First-principles data

r²SCAN+rVV10 predicts that CeK2SbSe4 [P2/m, No. 10] has a magnetic moment of 0.0 μ_B/atom.
DFT (r2SCAN) gives Mg2Sc6N [Fm-3m, No. 225] a 3d-projected local density of states at the Fermi level per eV per scandium atom of 0.92 and a 2p-projected local density of states at the Fermi level per eV per nitrogen atom of 0.022.
hybrid DFT (HSE06) gives FeBr3 [R-3, No. 148] a theoretical band gap Eg of 2.3 eV.
DFT (r2SCAN) gives BaNbO(IO3)5 [Cc] an occupation n_2p per O atom of 4.9 and an occupied O 2p band center relative to the valence band maximum of -2.14 eV.
r²SCAN+rVV10 predicts that HfLi2I6 [R-3, No. 148] has an effective mass of electrons in the (001) plane of 1.6 m0 and an effective electron mass in the c direction of 8.4 m0.
r²SCAN+rVV10 predicts that YLa2Ca3Te6 [C2/m, No. 12] has an occupation n_5p per Te atom of 4.9 and an occupied Te 5p band center relative to the Fermi level of -3.98 eV.
DFT (r2SCAN) gives Pd6Sr2PTe [Pmmn, No. 59] a free-carrier plasma frequency of 2.94 eV, a Fermi-surface rms average of vF of 4.51 ×10⁵ m/s, a ρ0 × λ of 27.9 ×10⁻¹⁶ Ω m², a minimum plasma frequency of 1.76 eV, a largest principal plasma frequency of 3.47 eV and a ρλ along the most favorable axis of 20.8 ×10⁻¹⁶ Ω m².
r²SCAN+rVV10 gives In2Cd3S6 [R3, No. 146] a shortest Cd–S distance of 2.45 Å and a shortest In–S distance of 2.48 Å.
DFT (r2SCAN) gives Zn3CoSc6 [P2_1/m, No. 11] a shortest Sc–Co distance of 2.61 Å and a shortest Sc–Zn distance of 2.74 Å.
DFT (r2SCAN) predicts that BaSrC2O6 [C2/c, No. 15] has a C46 of 2.7 GPa.
r²SCAN+rVV10 gives C9H13Cl2NO2 [P2_1, No. 4] a hole effective mass along the b axis of 6.9 m0 and a hole effective mass at 4° from the normal to the ab plane of 38 m0.
hybrid DFT (HSE06) predicts that Ru2LaSrO6 [Pmn2_1, No. 31] has a theoretical band gap Eg of 0.7 eV.